Computed values

With DFT-HSE06, we obtain for the (101) facet of nickel selenide NiSe [P42/mnm, tetragonal] (9.3-Å-thick slab) (remark: doubtful: it includes the strain energy of another functional's geometry) a surface energy σ of 0.5 J/m^2.

With DFT-r2SCAN, we obtain for the (110) facet of lithium gallium oxide LiGaO2 [I-42d, tetragonal] (9.5-Å-thick slab) a surface energy σ of 1.4 J/m^2.

With PBEsol+SOC, we obtain for the (110) surface of MnSn4Te5 [I4] (6.9 Å film) (remark: not the ground state; doubtful: it includes the strain energy of another functional's geometry) a surface energy σ of 0.3 J/m^2.

With DFT-HSE06, we obtain for the (110) intermetallic Ti3Cu2Ga surface [P4/mmm, tetragonal] (7.9-Å-thick slab) (remark: doubtful: it includes the strain energy of another functional's geometry) a surface energy σ of 1.8 J/m^2.

With GAM, we obtain for the (010) Pb3S2Se surface [P21/m, monoclinic] (12.0-Å-thick slab) (remark: doubtful: it includes the strain energy of another functional's geometry) a surface energy σ of 0.1 J/m^2.

With PET-OMat-S+D3(BJ) (machine-learned potential), we obtain for the (001) facet of indium gallium aluminum selenide InGa2AlSe6 [C2/c, monoclinic] (6.5-Å-thick slab) a surface energy σ of 0.4 J/m^2.

With SevenNet-l3i5 (machine-learned potential), we obtain for the (010) intermetallic YNiZn3 surface [P21/m, monoclinic] (8.0-Å-thick slab) a surface energy σ of 0.9 J/m^2.

With DFT-PBEsol, we obtain for the (11-20) facet of lithium calcium gallium fluoride LiCaGaF6 [P312, trigonal] (5.1-Å-thick slab) a surface energy σ of 0.6 J/m^2.

Calculations on the (100) intermetallic Y2Pt2In surface [P4/mbm, tetragonal] (15.4-Å-thick slab) with DFT-HSE06 (remark: doubtful: it includes the strain energy of another functional's geometry) yield a surface energy σ of 1.4 J/m^2.

With DFT-PBEsol, we obtain for the (010) intermetallic Ca3Ni2Ga4 surface [C2/m, monoclinic] (8.6-Å-thick slab) a surface energy σ of 1.1 J/m^2.

With HSE12s, we obtain for the (111) facet of tungsten oxide WO2 [Fm-3m, cubic] (14.1-Å-thick slab) (remark: doubtful: it includes the strain energy of another functional's geometry) a surface energy σ of 1.0 J/m^2.

With DFT-r2SCAN, we obtain for the (110) intermetallic Ta2WMn surface [Fm-3m, cubic] (4.4-Å-thick slab) a surface energy σ of 3.0 J/m^2.

With DFT-HSE06, we obtain for the (11-20) facet of lithium barium indium chloride LiBaInCl6 [P312, trigonal] (6.6-Å-thick slab) a surface energy σ of 0.1 J/m^2.

With DFT-PBEsol, we obtain for the (110) intermetallic TiTa2Ru4Al surface [P4/mmm, tetragonal] (6.6-Å-thick slab) a surface energy σ of 2.6 J/m^2.

With DFT-r2SCAN, we obtain for the (101) surface of TaNb4Ga3 [I4/mcm] (9.1 Å film) a surface energy σ of 2.3 J/m^2.

With DFT-r2SCAN, we obtain for the (110) facet of strontium tantalum oxide Sr2Ta2O7 [C2/m, monoclinic] (16.7-Å-thick slab) a surface energy σ of 0.6 J/m^2.